Calculations on NH$_{3}$* + Br* → NH$_{2}$* + HBr* on Si-terminated C54-TiSi$_{2}$(111) with RPBE//rev-vdW-DF2 yield a transition-state energy relative to the separately adsorbed reactants of 1.16 eV.
With optB88-vdW//rev-vdW-DF2, we obtain for the reaction acac* + CH3OH* → Hacac* + CH3O* on Mo(321) (Hacac: acetylacetone (enol), acac: acetylacetonate) (remark: the same calculation in rev-vdW-DF2 missed its lab check) a transition-state energy relative to the separately adsorbed reactants of 0.38 eV.
With RPBE//rev-vdW-DF2, we obtain for the reaction Cu(hfac)* + H* → Cu* + Hhfac* on Cu(111) (Hhfac: hexafluoroacetylacetone (enol), hfac: hexafluoroacetylacetonate) (remark: the saddle has no imaginary mode on a rigid slab; the saddle is only one stage's, and another may be higher; DFT didn't follow the whole path) a transition-state energy relative to the separately adsorbed reactants of 2.07 eV.
With rev-vdW-DF2, we obtain for the reaction of adsorbed HI with adsorbed O to give adsorbed OH and adsorbed I on the Si-terminated (110) surface of Mo$_{3}$Si (remark: this method missed its lab check; the top lies below the separated reactants or products) a transition-state energy relative to the separately adsorbed reactants of -0.03 eV.
Calculations on CH$_{3}$OH* + Cl* -> CH$_{3}$O* + HCl* on Rh (211) with rev-vdW-DF2 (remark: this method missed its lab check; freeing the products takes more than this barrier; only an estimate, as no saddle converged; a reactant or product has no intact minimum) yield a transition-state energy relative to the separately adsorbed reactants of 1.30 eV.
With optB88-vdW//rev-vdW-DF2, we obtain for the reaction Al(C2H5)3Cl* + Ti(N(CH3)2)2Cl* → Ti(N(CH3)2)2(C2H5)Cl* + Al(C2H5)2Cl* on Al-terminated γ-TiAl(110) (remark: the same calculation in rev-vdW-DF2 missed its lab check; DFT didn't follow the whole path) a transition-state energy relative to the separately adsorbed reactants of 1.21 eV.
With rev-vdW-DF2, we obtain for the reaction Co(tmeda)Cl2* + SiI3* → Co(tmeda)Cl* + SiClI3* on Si-terminated CoSi2(111) (tmeda: tetramethylethylenediamine) (remark: this method missed its lab check; close to its periodic image, so may depend on the cell's size; the path may rise further; the barrier may be far too high, as the path may not begin at the reactant's lowest pose; only an estimate, as no saddle converged) a transition-state energy relative to the separately adsorbed reactants of 1.38 eV.
Calculations on the reaction Ti(N(CH3)2)2Cl2* + H* → Ti(N(CH3)2)Cl2* + HN(CH3)2* on Al-terminated Al3Ti(110) with r2SCAN+rVV10//rev-vdW-DF2 (remark: the same calculation in rev-vdW-DF2 missed its lab check) yield a transition-state energy relative to the separately adsorbed reactants of 1.36 eV.